With B3LYP-D4/C-PCM with no outer waters, we obtain for aqueous [Mg(C2H4O7P2)(H2O)4]²⁻ (octahedral, singlet, ligand bound by 2 phosphoryl O, protonated at alcohol O; ligand, in any protonation state: 1-hydroxyethane-1,1-diphosphonate) a highest harmonic frequency of 3842 1/cm.
Calculations on [Cd(H2O)7]²⁺ in aqueous solution (capped trigonal prismatic, singlet) with B3LYP-D4/C-PCM with no outer waters yield a highest harmonic frequency of 3836 1/cm.